First-principles data

According to DFT-LDA, MnIrGe2 [P6/mmm] has a theoretical E_gap of 0.00 eV.
According to DFT (PBEsol), the (11-20) surface of ScAlN2 [P3m1] (6.7 Å film) has a theoretical E_gap of 2.27 eV.